First-principles data

We ran r2SCAN+D3(BJ) on a nanosheet of Na2PdCl6 (sodium hexachloropalladate(IV)) (space group R-3, No. 148) (N = 2 layers) and found that its electron affinity is 6.2 eV.